Formula & Case & Method & Result \\
\hline
aqueous [GeF$_{5}$(H$_{2}$O)]⁻ ion & six-coordinate octahedral, total spin 0 & B3LYP-D4/C-PCM with no outer waters & minimum Ge–F bond length 1.800 Å; longest Ge–F bond 1.814 Å; Ge–O$_{w}$ bond distance 2.073 Å \\
GeF$_{5}$(OH)²⁻ ion in water solution & six-coordinate octahedral, total spin 0 & B3LYP-D4/C-PCM with no outer waters & minimum Ge–F bond length 1.842 Å; longest Ge–F bond 1.853 Å; bond distance between germanium and the hydroxyl oxygen 1.856 Å \\